crystal, symmetry, system, functional, remark, result
Na, Im-3m, -, hybrid DFT (HSE06), -, density of states within about 0.2 eV of the Fermi energy 0.407 states/eV per atom; Fermi velocity averaged over the Fermi surface 12.19 10⁵ m/s
trigonal Hf3TiP4(11-20), P3m1, t_film = 3.6 Å, r²SCAN+SOC, -, density of states within about 0.2 eV of the Fermi energy 0.433 states/eV per atom
tetragonal Ba4Sr4Ca5(1 0 1), I4/m, t_film = 16.5 Å, SOGGA, doubtful: it includes the strain energy of another functional's geometry, surface energy σ 0.49 J/m^2
orthorhombic USeTe(1 1 0), Pnma, t_film = 3.7 Å, DFT (LDA), doubtful: it includes the strain energy of another functional's geometry, surface energy σ 0.73 J/m^2